MnFeIr2Co2Pb2 (P-4m2)
functional: GGA-PBEsol
remark: doubtful: the average over energy may be far from the value at the Fermi level itself, and can even change the other way
density of states within about 0.2 eV of the Fermi energy: 0.961 states/eV per atom